When the N–vacancy complex (N$_{\mathrm{O}}$–V$_{\mathrm{La}}$) in hexagonal La$_2$O$_3$ (charge -3, spin 1/2, on the O site with 6 La at a mean 2.73 Å, about C1 symmetry, nucleus: La with 6 O at 2.38 to 2.75 Å and 1 N at 2.74 Å, 2.74 Å from the atom with the most spin, mean of 2 alike) is calculated with DD-PBE0 on HSE06 geometries (remark: the isotropic part lacks core polarization), the isotropic part of the ¹³⁹La hyperfine tensor is -14.7 MHz and the ¹³⁹La dipolar hyperfine term A$_{dip}$ (A∥ = A$_{iso}$ + 2A_dip) is 1.66 MHz.